First-principles data

Q: What does HSE06 on r²SCAN+rVV10 geometries give for wurtzite Ga0.75Sc0.25N with 2.08% La on the cation sublattice (stress-free, one quasi-random Ga35Sc12LaN48 cell, uniform polarization reversal through the layered hexagonal structure) (remark: not checked against measurements)?
A: The energy barrier to polarisation reversal, ΔE_b is 278.0 meV per formula unit.

Q: What does r²SCAN give for Cl on O's site next to N on O's site in α-Al2O3 (R-3c) (charge +2) (remark: such values missed their lab check)?
A: The initial-state O 1s core-level binding energy shift relative to the pristine crystal for an atom 3.2 Å from the defect center (higher value of 2 inequivalent site types at that distance) is 0.77 eV, the initial-state O 1s core-level binding energy shift relative to the pristine crystal for an atom 3.3 Å from the defect center is 1.03 eV, the initial-state O 1s BE shift vs. the perfect crystal (avg. of 2 atoms, 3.6 Å from defect center) is 1.07 eV and the initial-state O 1s core-level binding energy shift relative to the pristine crystal for an atom 3.9 Å from the defect center is 1.10 eV.

Q: What does PBEsol on HSE06 geometries give for a nearest-neighbor N_{Si}–C_{Si} pair in Si-I (charge 0, spin 1/2, about C3v symmetry, nucleus: Si with 4 Si at 2.35 to 2.36 Å, 5.54 Å from the atom with the most spin, mean of 3 alike) (remark: sensitive to the k-mesh)?
A: The Voronoi atomic spin population ρ is 0.009 electrons.

Task: estimate the ωB97M-V//ωB97X-D3(BJ) result for the pre-reaction complex of the gas-phase ligand exchange RuCl2(CO)3 + AlH3 → RuHCl(CO)3 + AlH2Cl (singlet) (remark: not checked against measurements).
Answer: H(298 K) − ΣH(free reactants, 298 K) -69.8 kJ mol⁻¹

Q: What does r²SCAN+rVV10 give for one Cl atom on free-standing monolayer h-BN with a single B vacancy (remark: r2SCAN+rVV10 missed the one such barrier measured)?
A: The through-sheet diffusion barrier measured from the landing position is 2.37 eV, the energy of the penetration transition state with respect to the isolated atom is -0.02 eV, the energy relative to ½ Cl2 (at the transition state for passing through) is 1.26 eV and the energy relative to an adatom on the pristine sheet (at the transition state for passing through) is 0.61 eV.

Q: What does r²SCAN on r²SCAN+rVV10 geometries give for a vacuum-separated HfO2 (010) slab containing 6 cation planes and constructed from the non-centrosymmetric orthorhombic structure (space group Pca2_1) (polar axis c, with 2 × (O replaced by NH) on each face per 26 Å² cell) (remark: not checked against measurements; sensitive to the arrangement of H)?
A: The magnitude of the vacuum potential step across the slab is 0.01 eV.

Q: What does RPA@PBEsol//r²SCAN+rVV10 give for SiMe3(NMe2) adsorbed on amorphous Si3N4 with 4.3 NH2 and 4.3 NH per nm² (coverage 0.86 per nm², intact) (remark: not checked against measurements; one small patch, and a learned potential made the glass; the surface is metastable, as it has a lower form)?
A: The adsorption energy (negative if bound) is -0.48 eV.

Q: What does r²SCAN give for a Zn atom (bonded to 4 O; 2.55 Å from the defect) at interstitial H (charge +1; as a hydroxyl; nearest metals Zn at 2.3 Å, Zn at 2.6 Å, In at 2.6 Å, In at 2.6 Å and Ga at 2.8 Å) in amorphous In-Ga-Zn oxide (In:Ga:Zn = 5:1:3) (remark: such values missed their lab check; a learned potential made the glass)?
A: The zinc-67 quadrupolar coupling C_Q is -20.5 MHz and the η (EFG) is 0.84.